| Formula | Space group | Case | Method | Remark | Result |
|---|---|---|---|---|---|
| solid W(iPr-amd)(C5Me5)(C3H9NSi) (C3H9NSi has SMILES C[Si](C)(C)[N-2]) | - | molecular crystal, space group P21/c, Z = 8 in the primitive cell | rev-vdW-DF2 | - | ρ 1.528 g/cc; length of the unique-axis lattice vector 17.109 angstrom |
| IrAl | Pm-3m | randomly placed Si atoms on Al sites, 2.8 per 100 lattice sites, or 6% of the Al sites | DFT-PBEsol | - | ρ 13.6 g/cc; ΔV/V_0 vs. the defect-free crystal with equal site count (uncertainty ≥ 0.5 percentage points) -0.1 % |
| monoclinic (P21/c) HfO2 with Eu on 18.8% of the cation sites and compensating vacancies on 4.69% of the O sites | - | stress-free, one quasi-random Hf26Eu6O61 cell | r²SCAN+rVV10 | - | mass density 9.503 g/cc; effective polar-mode frequency 328 cm^-1 |
| polar orthorhombic (Pca21) HfO2 with Be on 3.12% of the cation sites and compensating vacancies on 1.56% of the O sites | - | (111) film, -2% biaxial strain, one Hf31BeO63 SQS | r²SCAN+rVV10 | - | mass density 10.526 g/cc; effective polar-mode frequency 326 cm^-1 |
| tetragonal (P42/nmc) phase of Hf0.25Zr0.75O2 doped with Ba on 3.12% of cation sites, with 1.56% of the O sites vacant for charge compensation | - | stress-free, Zr24Hf7BaO63 SQS supercell, one configuration | r²SCAN+rVV10 | the tetragonal cell is distorted, and is tetragonal only on average | mass density 7.025 g/cc; effective polar-mode frequency 233 cm^-1 |
| polar orthorhombic Hf0.5Zr0.5O2 (space group Pca2_1) with 6.25% of the cations replaced by Ba and 12.5% by Nb | - | stress-free, Hf13Zr13Nb4Ba2O64 SQS supercell, one configuration | r²SCAN+rVV10 | - | mass density 7.863 g/cc; effective polar-mode frequency 286 cm^-1 |
| solid Fe2(hmds)2(NHtBu)2 | - | molecular solid, space group P21/c, 2 f.u. per primitive cell, ordered approximation to the disordered crystal | rev-vdW-DF2 | the crystal's bond lengths may be wrong, to judge by measurements | ρ 1.158 g/cc; length of the unique-axis lattice vector 9.341 angstrom |
| amorphous Ni60Nb40 | - | - | DFT-r2SCAN | not checked against measurements; a learned potential made the glass | density 8.90 g/cm³; rough bulk modulus 210 GPa |
| monoclinic (P21/c) HfO2 with Al on 3.12% of the cation sites and P on 3.12% of the cation sites | - | stress-free, one quasi-random Hf30AlPO64 cell | r²SCAN+rVV10 | - | mass density 9.758 g/cc; effective polar-mode frequency 341 cm^-1 |
| solid Co2(C8H17N2)4 (C8H17N2 has SMILES CC[N-]C(C)=NC(C)(C)C) | - | molecular crystal, space group P21/c, Z = 4 in the primitive cell | rev-vdW-DF2 | - | ρ 1.251 g/cc; length of the unique-axis lattice vector 16.693 angstrom |
| solid Ti2(thd)2(OiPr)6 | - | molecular crystal, space group P-1, 1 formula unit per primitive cell, hypothetical, built from the Hf analogue's crystal structure with Hf swapped out, one ordered configuration of a disordered crystal | rev-vdW-DF2 | - | ρ 1.205 g/cc; lowest optical phonon frequency at Γ 34 cm^-1 |
| RhSi | Pnma | Cl randomly substituted for Si, Si-site fraction 12%, overall site fraction 6.0/100 | DFT-PBEsol | a cell changed shape, which a film might not allow | ρ 7.84 g/cc; ΔV/V_0 vs. the defect-free crystal with equal site count (uncertainty ≥ 0.5 percentage points) 3.4 % |
| RuAl | Pm-3m | P randomly substituted for Al, Al-site fraction 24%, overall site fraction 11.8/100 | DFT-PBEsol | - | ρ 8.30 g/cc; ΔV/V_0 vs. the defect-free crystal with equal site count (uncertainty ≥ 0.5 percentage points) -2.2 % |
| Sc2Al | P63/mmc | site-exchange disorder, chemical long-range order 0.01 on a scale from 0 for random to 1 for ordered | DFT-PBEsol | the lattice partly rebuilt itself on relaxing; a cell changed shape, which a film might not allow | ρ 3.08 g/cc; ΔV/V_0 vs. the defect-free crystal with equal site count (uncertainty ≥ 0.5 percentage points) 1.7 % |
| CoAl | Pm-3m | randomly placed Al vacancies, 6.1 per 100 lattice sites, or 12% of the Al sites, begun with parallel moments | DFT-PBEsol | not fully relaxed | ρ 6.31 g/cc; ΔV/V_0 vs. the defect-free crystal with equal site count (uncertainty ≥ 0.5 percentage points) -3.1 % |
| tetragonal HfO2:Sc,V (P42/nmc, 3.12% Sc and 3.12% V relative to all cations) | - | stress-free, Hf30ScVO64 SQS supercell, one configuration | r²SCAN+rVV10 | - | mass density 10.183 g/cc |
| polar orthorhombic ZrO2 (space group Pca2_1) with 3.12% of the cations replaced by Ca and 3.12% by W | - | stress-free, Zr30CaWO64 SQS supercell, one configuration | r²SCAN+rVV10 | - | mass density 6.085 g/cc; effective polar-mode frequency 300 cm^-1 |
| solid Y(bipy)(C6H9O2)3 (C6H9O2 has SMILES CCC(=O)C=C(C)[O-]) | - | molecular crystal, P21/c symmetry, primitive-cell Z = 4, hypothetical structure with the Er analogue as template | rev-vdW-DF2 | - | ρ 1.428 g/cc; length of the unique-axis lattice vector 22.972 angstrom |
| TaN | Fm-3m | Cl randomly substituted for N, N-site fraction 24%, overall site fraction 12.0/100 | DFT-PBEsol | the perfect host distorts too; the lattice partly rebuilt itself on relaxing; a cell changed shape, which a film might not allow; not fully relaxed | ρ 12.8 g/cc; ΔV/V_0 vs. the defect-free crystal with equal site count (uncertainty ≥ 0.5 percentage points) 23.5 % |
| Mo | Im-3m | Nb randomly substituted for Mo, defect-to-lattice-site ratio 6.0:100 | DFT-PBEsol | - | ρ 10.4 g/cc; ΔV/V_0 vs. the defect-free crystal with equal site count (uncertainty ≥ 0.5 percentage points) 0.9 % |
| CuAl2 | I4/mcm | randomly placed interstitial F atoms, 2.9 per 100 lattice sites | DFT-PBEsol | - | ρ 4.45 g/cc; ΔV/V_0 vs. the defect-free crystal with equal site count (uncertainty ≥ 0.5 percentage points) 2.4 % |